DFT results

crystal	symmetry	theory	remark	formation energy [eV/atom]
Ga4Ir3Pt	P4/mmm	DFT-r2SCAN	-	-0.46
As2C2Ti3W	P3m1	DFT-r2SCAN	-	-0.84
MoTa4	I4/m	DFT-HSE06	doubtful: it includes the strain energy of another functional's geometry	-0.12
CdSeSn	P3m1	r²SCAN+SOC	-	-0.21
BaCu2Mg	R-3m	DFT (LDA)	-	-0.03
K2NaSb	F-43m	DFT (LDA)	-	-0.52
CN3Ti4	P2/m	DFT-PBEsol	-	-1.54
BiCs2Li4Sb	Pmm2	r²SCAN+D4	-	-0.65
AlAsNi5	P4/mmm	DFT-r2SCAN	-	-0.37
In5P4Sb	I-4m2	WC	doubtful: it includes the strain energy of another functional's geometry	-0.15
AgAuZr2	P4mm	SevenNet-0 (machine-learned potential)	-	-0.34
Cr4NbSc	F-43m	DFT-r2SCAN	-	0.20